Within HSE06-D3(BJ)//r2SCAN+rVV10 with a ωB97M-V cluster correction, the etch step (*O)2SiF2 + COF2(g) → (*O)SiF3 + *OCOF (COF2 breaking the Si-O back bond; once the site has reacted with 1 HF) on SiO2 (amorphous, OH surface density 4.1/nm²) (at the Si that starts bonded to F at 1.57, F at 1.58, O at 1.59 and O at 1.61 Å, whose 1.61 Å bond breaks, 1.45 nm² cell) (remark: not checked against measurements; one patch of a glass that a learned potential made; one site of one small amorphous model; the surface is metastable, as it has a lower form) is found to have an adsorption energy ΔE_ads of the unreacted species (more negative = more strongly bound) of -0.52 eV and an energy change on forming the product from the separated reactants of -0.53 eV.

The reaction AsH3(g) + Cl* → AsH2* + HCl(g) (exchange with a surface group; the two bonds swap partners) at a surface Si atom on Cl-terminated Si(110) (1.25 nm² cell) was studied in RPBE//r2SCAN+rVV10 (remark: not checked against measurements; includes the strain of a crowded layer), where its binding energy of the reactant to the surface (negative if bound) equals 0.12 eV and its reaction energy with reactants and products at infinite separation equals 0.59 eV.